Computed values

Q: What does r2SCAN+rVV10 give for one NH3 molecule in borosilicate glass (Si<sub>30</sub>B<sub>8</sub>O<sub>72</sub> model, Si:B = 15:4) (at one cell's bottleneck, in a ring of 7 Si, 1 B and 8 O atoms, centred 1.77 Å from the nearest atom of the undisturbed glass, closest contact H to O 2.14 Å, at the transition state) (remark: the glass is a bond-switching model; a lower path may be missing)?
A: The net Bader charge on the molecule is 0.03 e, the max. bond length (molecule) is 1.020 Å, the displacement of the most displaced atom of the amorphous host is 1.05 Å and the deformation energy of the glass is 0.45 eV.

Q: What does r2SCAN+rVV10 give for one CO molecule in TiSi<sub>2</sub>O<sub>6</sub> with an amorphous structure (at one cell's bottleneck, in a ring of 3 Ti, 4 Si and 7 O atoms, centred 1.93 Å from the nearest atom of the undisturbed glass, closest contact C to O 2.40 Å, at the transition state) (remark: a learned potential made the glass)?
A: The net Bader charge on the molecule is -0.02 e, the guest molecule bond length is 1.138 Å, the displacement of the most displaced atom of the amorphous host is 0.47 Å and the deformation energy of the glass is 0.43 eV.

Task: estimate the r2SCAN+rVV10 result for one triplet O2 molecule in MgSiO<sub>3</sub> with an amorphous structure (site of lowest insertion energy in one supercell, nearest atom of the unperturbed glass 2.73 Å from its center, tightest contact O–Mg 2.68 Å, thermal motion neglected) (remark: a learned potential made the glass; the search can miss sites where the gas takes an electron or reacts).
Answer: net Bader charge on the molecule -0.07 e, retained fraction of the free molecule's spin moment, m/m<sub>free</sub> 0.97, guest molecule bond length 1.227 Å, displacement of the most displaced atom of the amorphous host 0.08 Å and deformation energy of the glass 0.03 eV